Simulation summary

Within r2SCAN meta-GGA, Ca3SiO5 (space group #140) is found to have an electron band mass of 1.37 m_e.
NaSr2Ca2B3N6 (space group #69) was studied in HSE06 hybrid DFT, where its electron band mass equals 0.39 m_e.
Within r²SCAN-L, CdI2-type SiS2 (under 2 GPa pressure) is found to have an electron band mass of 0.39 m_e.
Within DFT-LDA, C7H6N4Se (space group P-1) (remark: doubtful) is found to have an electron band mass of 4.71 m_e.
Within HSE12s, MgAlInSiO6 (space group R3) is found to have an electron band mass of 0.38 m_e.
K2Se5 (space group #12) (under 4 GPa pressure) was studied in MGGAC, where its electron band mass equals 0.36 m_e.
Within DFT-LDA, CdInBr3 (space group #62) is found to have an electron band mass of 0.62 m_e.
Within DFT (PBEsol), Cd4HgZnTe6 (space group #156) (remark: doubtful: the gap is so narrow that the bands may be inverted) is found to have an electron band mass of 0.03 m_e.
C8H4I2O2 (space group C2/c) was studied in r²SCAN+D3(BJ), where its electron band mass equals 1.32 m_e.
Within AM05, Mg3SSe2 (space group P3m1) is found to have an electron band mass of 0.21 m_e.
Ir2Sn2SeS (space group Pc) (-1.2% biaxial strain in the (010) plane) was studied in DFT (PBEsol), where its electron band mass equals 2.16 m_e.
wurtz-stannite AgCd2GaS4 ([001] axis strained uniaxially by -1.2%) was studied in PBEsol+D3(BJ), where its electron band mass equals 0.13 m_e.
Within HSE06 hybrid DFT, Sc2S2Te (space group #71) (+1.5% equibiaxial strain in (001)) is found to have an electron band mass of 0.62 m_e.
In experiments on Kr (solid, Fm-3m), the electron mass is 0.5 m_e (from Wannier series of methyl iodide impurity, impurity absorption spectra). Within rVV10, Kr (space group #225) is found to have an electron band mass of 0.43 m_e.
Ge3H12AlN (space group #160) was studied in mBJ (remark: doubtful), where its electron band mass equals 1.52 m_e.
Sr2AuO2I (space group R-3m) was studied in DFT (PBEsol), where its electron band mass equals 0.59 m_e.
Measurements on unstrained Nb2O5 (phase not stated) find an electron mass of 3 m_e (density-of-states). Nb2O5 (space group Pmma) (+2% biaxial strain in the (001) plane) was studied in r²SCAN+rVV10, where its electron band mass equals 0.55 m_e.
Ag2SbInTe4 (space group #5) (at the lattice parameters of Ag2SbGaTe4) was studied in DFT (PBEsol) (remark: doubtful), where its electron band mass equals 0.25 m_e.
Within mBJ, YCuS2 (space group P3m1) is found to have an electron band mass of 0.90 m_e.
C8H8N2S2 (space group #15) (under 3 GPa pressure) was studied in TASK (remark: doubtful), where its electron band mass equals 1.36 m_e.
Al8C2S7O (space group #8) (-1.5% equibiaxial strain in (010)) was studied in DFT (PBEsol), where its electron band mass equals 0.32 m_e.
Within rVV10, CH3Cl3Sn (space group #62) ([001]–[010] shear strain: +3.6%) is found to have an electron band mass of 0.67 m_e.
Within rev-vdW-DF2, C6H8P2O4S (space group #11) is found to have an electron band mass of 2.73 m_e.
BaSn2Te3 (space group #164) was studied in HLE17, where its electron band mass equals 0.35 m_e.